Formula, System, Theory, Remark, Isotropic part of the manganese-55 hyperfine interaction [MHz], Axial hyperfine constant b(⁵⁵Mn) (A∥ = A_iso + 2b) [MHz]
GaN (gallium mononitride), "Mn substituting for Ga (MnGa), charge +1, spin 3/2, about Cs symmetry, nucleus: Mn with 4 N at 1.87 to 1.91 Å, part of the defect and with the most spin", DD-PBE0 on HSE06 geometries, "transition-metal guests' couplings missed their lab check; the orbital term is left out, and may be large", -88.3, -28.2